First-principles data

CaISeTl (R3m); rVV10; lowest ω_opt(Γ) (< 0 if imaginary): 47.64 cm-1
NbAuAl2 (P4/mmm), +1% biaxial strain in the (100) plane; r²SCAN; lowest ω_opt(Γ) (< 0 if imaginary): 73.96 cm-1
InScYZn (F-43m); PBEsol; lowest ω_opt(Γ) (< 0 if imaginary): 116.9 cm-1; electronic mean free path at T = 300 K: 5.168 nm
Al2At3 (I41/amd), using the Tl2At3 cell parameters; LDA; lowest ω_opt(Γ) (< 0 if imaginary): -66.73 cm-1